When the recoil ejection of H from the surface of Si(111), with one H on each top Si atom, then modified (added HCl: 1.7 per nm²) (kick along the outward normal to the H atom, which has 1 H-Si bond to the surface and is outermost, 1.15 nm² cell at 0 K) is calculated with r²SCAN molecular dynamics (remark: not checked against measurements), the estimated asymptotic outward kinetic energy of H for an initial recoil energy of 4.131 eV is 0.14 eV and the estimated asymptotic outward kinetic energy of H for an initial recoil energy of 5.403 eV is 1.53 eV.